Calculated properties

We ran HSE06 on LaZrZnCd (I4/mmm) and found that its computed band gap is 0.00 eV.
When intermetallic MgYScPt$_{2}$ (F222, No. 22) is calculated with HSE12s, the computed band gap is 0.00 eV.
When cesium iron fluoride (CsFeF$_{6}$) (R$\bar{3}$m, No. 166) is calculated with TM, the computed band gap is 1.60 eV.
When ruthenium boride (RuB) (P$\bar{6}$m2, No. 187) ((11$\bar{2}$0) plane strained biaxially by +3.6%, remaining dimensions unchanged) is calculated with HSE06, the computed band gap is 0.00 eV.
When TiSiO$_{4}$ (I$\bar{4}$, No. 82) is calculated with DD-r²SCANH, the computed band gap is 8.44 eV.
When potassium lithium telluride (KLiTe) (P$\bar{6}$m2, No. 187) (at the lattice parameters of KLiSe) is calculated with HSE06, the computed band gap is 2.98 eV.
We ran HSE06 on YTlGeCl6 (P312) (on the lattice of YTlGeBr6) and found that its computed band gap is 4.82 eV.
We ran BEEF-vdW on intermetallic La$_{4}$CuAl (P4/mmm, No. 123) and found that its computed band gap is 0.00 eV.
We ran GW (G0W0@PBE) on HfSi5C6 (R3) (-1.5% biaxial strain in the (0001) plane) and found that its computed band gap is 2.07 eV.
We ran HSE06 on lanthanum aluminum antimonide (LaAl$_{2}$Sb) (P4/mmm, No. 123) and found that its computed band gap is 0.00 eV.
When ZrTiSi (I4/mmm) is calculated with HSE03, the computed band gap is 0.00 eV.
When zinc-blende SiGe is calculated with AK13, the computed band gap is 1.53 eV. Experimentally, Si0.5Ge0.5 (alloy, amorphous) has an optical gap of 1.45 eV (film, hydrogenated a-Si,Ge:H, about 50 at.% Ge, glow discharge, Tauc plot).